[GGA-PBEsol] ordered GeS0.5Se1.5, 2D form (remark: doubtful): D(E) averaged from about 0.2 eV below to about 0.2 eV above E_F = 0.193 states/eV per atom
[optB88-vdW] Al3CuNiCo in #38, under +3% shear between [100] and [001]: D(E) averaged from about 0.2 eV below to about 0.2 eV above E_F = 0.420 states/eV per atom